Calculated properties

Crystal  Symmetry  Case  Functional  Remark  Result
In2Al5P3As4  No. 160  -  HSE06 hybrid DFT  -  computed band gap E_g 1.5 eV
In3AsS2  No. 71  -  revTPSS  -  computed band gap E_g 0.0 eV
RuPdAl2  No. 225  -  r2SCAN meta-GGA  -  DOS within ~0.2 eV of E_F 0.338 states/eV per atom; Fermi-surface average of v_F 5.003 10⁵ m/s; free-carrier plasma energy averaged over all directions 4.925 eV; directionally averaged resistivity–mean free path product 14.38 10⁻¹⁶ Ω m²
InSbS4  No. 10  -1.5% [010] uniaxial strain  rVV10  -  strain energy per atom 1.612 meV per atom; tension-positive uniaxial stress -1.484 GPa
ordered Mg0.5Cd0.5S  No. 122  -  r2SCAN meta-GGA  without LO-TO splitting  highest Γ-point phonon frequency 352 cm^-1
IrRuO4  No. 113  2/2 superlattice  DFT-LDA  -  formation energy per atom -1.4 eV atom⁻¹
TaNb2TiN4  No. 156  -  DFT (PBEsol)  -  elastic constant C33 810.0 GPa; elastic constant C44 188.5 GPa; ν_VRH 0.232; longitudinal sound velocity v_l (polycrystalline) 8.038 km/s; polycrystalline transverse sound velocity 4.748 km/s; Debye temperature Θ_D from the average sound velocity 718.0 K
MnRh2Ga  Fm-3m  +1.5% uniaxial strain along [001]  DFT (PBEsol)  -  computed band gap E_g 0.0 eV
Ga3AlPSb3  Cm  +1% biaxial strain in the (010) plane  DFT (PBEsol)  -  wavenumber of the lowest-lying optical phonon at the Brillouin zone centre (negative if imaginary) 46.61 cm^-1
CsGaSe2  No. 15  1 GPa  r2SCAN meta-GGA  without LO-TO splitting  highest Γ-point phonon frequency 292 cm^-1
ZrNi4Ag  F-43m  -1.2% biaxial strain in the (001) plane  DFT (PBEsol)  -  e-ph resistivity at room temperature (I ∥ ab) 12.63 μΩ·cm; ρ_ph(300 K) along c 13.25 μΩ·cm; λ_ep 0.138; mean free path of electrons at room temperature 9.884 nm
KBa2BiO5  No. 71  -1% isotropic strain within the (010) plane  r2SCAN meta-GGA  without LO-TO splitting  highest Γ-point phonon frequency 577 cm^-1
ZnGePSb  No. 9  -  DFT (PBEsol)  -  computed band gap E_g 0.5 eV
BaMgAg  No. 187  -  DFT (PBEsol)  -  DOS within ~0.2 eV of E_F 0.672 states/eV per atom; Fermi-surface average of v_F 5.171 10⁵ m/s; G_VRH 7.94 GPa; aggregate Young's modulus Y (VRH) 21.67 GPa; elastic constant C11 43.53 GPa; elastic constant C12 32.83 GPa
ordered Sn1.5Si0.5Pb3  No. 160  -  HSE06 hybrid DFT  -  computed band gap E_g 0.0 eV
TiWNi2Zn2  No. 164  -  HSE06 hybrid DFT  -  formation energy per atom -0.1 eV atom⁻¹